Calculated properties

HfMo₃N₆Ti₂ in P3m1, +0.8% biaxial strain in the (0001) plane / PBEsol / V/N: 10.1 Å³/atom
ClPZr in P3m1, -2.4% biaxial strain in the (0001) plane / PET-OMAD-S+D3(BJ) (machine-learned potential) / V/N: 20.7 Å³/atom